Within r²SCAN, an In dopant on a Cd site (site 3 of 3) in ordered Cd0.5Hg0.5Te (space group P3m1) (site fraction 1/9) (remark: doubtful) is found to have a substitution energy of 0.6 eV.